Computed values

Compound, Symmetry, Theory, Remark, Calculated E_gap [eV], observed
TaRuAs, Pnma, r2SCAN, -, 0.00, -
Th₅Np₃S₈, R3̄m, HSE06, -, 0.00, -
MnIrBr₆, P3̄1m, HSE06, -, 0.00, -
BeIn2S4, I-42m, HSE06, -, 2.75, -
EuNi₁₂B₆, R3̄m, r2SCAN, -, 0.00, -
Rb₄NiF₆, R3̄c, HSE06, -, 6.05, -
V₂MoSe₆, C2/m, HSE06, -, 0.09, -
C14H14MnN2O5S2, C2/c, HSE06, -, 3.33, -
FeB-type ThSi, -, HSE06, -, 0.00, -
RbAsIF₃, P1̄, HSE06, -, 4.41, -
Rb₂NiP₂, Cmcm, HSE06, -, 1.86, -
Ca₆RuN₅, Cmcm, HSE06, -, 1.50, -
MgIn₂N₂, R3̄m, HSE06, -, 1.05, -
PtVS₂, P6₃/mmc, r2SCAN, -, 0.00, -
Rb₂TbGaSi₄O₁₂, C2/c, HSE06, 4f levels left out, 5.93, -
PuI₄, P1̄, HSE06, -, 0.32, -
RaAc₂Mn₂O₇, I4/mmm, HSE06, -, 0.00, -
PdSe6Cl2, P21/c, HSE06, -, 1.92, -
KSbO3-type Bi₃Ru₃O₁₁, -, HSE06, -, 0.30, -
Fr₂USe₄, I4/mmm, HSE06, -, 0.93, -
C₃H₅F₆FeN₄O₃P, P1̄, HSE06, -, 3.25, -
TbErGeBr₂, P3m1, HSE06, 4f levels left out, 0.41, -
CsCr₃V₂Se₈, C2/m, HSE06, -, 0.40, -
AcAl₂AmO₆, P4₂/ncm, HSE06, -, 2.51, -
Na3Mn2Se4, C2/c, HSE06, -, 0.75, -
Na₄CaGe₂Se₆, C2, HSE06, -, 2.82, -
RaSr₂O₃, P3̄m1, HSE06, -, 4.00, -
Rb2CuNiCl6, I4/mmm, HSE06, -, 2.35, -
anatase-type SnO2, I41/amd, HSE06, -, 3.39, "SnO2 (rutile, P42/mnm): band gap = 3.59 eV (direct forbidden)"
Pd5SnTe, P4/mmm, HSE06, -, 0.00, -
AgAuTe₂, Immm, HSE06, -, 0.00, -
Co₅(P₂O₇)₄, P1̄, HSE06, -, 0.26, -